First-principles data

Crystal	Space group	Functional	Density of states within about 0.4 eV of the Fermi energy [states/eV per atom]
RuLaSi₂	P2₁/m	r²SCAN+SOC	0.394